Simulation summary

1. Ti solute at the (10$\bar{1}$3)[1$\bar{2}$10] symmetrical tilt grain boundary in hcp Ru, one Ru atom replaced by solute per 0.67 nm² of GB, 2.3 Å from the boundary plane: r2SCAN (remark: this method missed its lab check) segregation energy from a substitutional site in bulk Ru (negative if bound) -0.10 eV